DFT results

DFT (r2SCAN) gives Ba2PaO3N (Immm, no. 71) a Ba 5p electron count per atom (filled states) of 5.9, an occupied Ba 5p band center relative to the valence band maximum of -12.87 eV, a Pa 6d electron count per atom (filled states) of 1.8, an occupied Pa 6d band center relative to the valence band maximum of -3.81 eV, a Pa 5f electron count per atom (filled states) of 1.6 and an occupied Pa 5f band center relative to the valence band maximum of -2.40 eV. r2SCAN+U predicts that BaCe2O4 (Pnma, no. 62) has a Ba 5p electron count per atom (filled states) of 5.8, an occupied Ba 5p band center relative to the valence band maximum of -13.86 eV, a Ce 5d electron count per atom (filled states) of 1.2, an occupied Ce 5d band center relative to the valence band maximum of -4.67 eV, a Ce 4f electron count per atom (filled states) of 1.2 and an occupied Ce 4f band center relative to the valence band maximum of -0.59 eV.